Simulation summary

Task: estimate the DFT-PBEsol result for tetragonal ordered Hf0.5Zr0.5O2 [P-4m2] (+1.6% biaxial strain in the (001) plane, other dimensions held).
Answer: strain-induced change in total energy 9.937 meV atom⁻¹ and average in-plane stress (σ_xx + σ_yy)/2 (tensile > 0) 9.278 GPa

Q: What does PET-OMat-S (machine-learned potential) give for κ-Fe3AlC [Pm-3m]?
A: The E_f is -0.2 eV atom⁻¹.

Task: estimate the SevenNet-l3i5 (machine-learned potential) result for monoclinic Fe3Li3Se4 [Cm] (-1.5% biaxial strain in the (001) plane) (remark: doubtful: it relaxed to a cell whose proportions differ from the given one's by over 8%).
Answer: strain-induced change in total energy 1.859 meV atom⁻¹ and average in-plane stress (σ_xx + σ_yy)/2 (tensile > 0) -1.010 GPa

Task: estimate the DFT-PBE result for trigonal AlGaIn2Sb4 [P3m1] (-2.4% biaxial strain in the (11-20) plane).
Answer: calculated band gap E_g 0.0 eV